DFT (r2SCAN) predicts that the (112) facet of LiMg4Zn2AlTe8 (No. 119) has an ionization energy of 5.5 eV.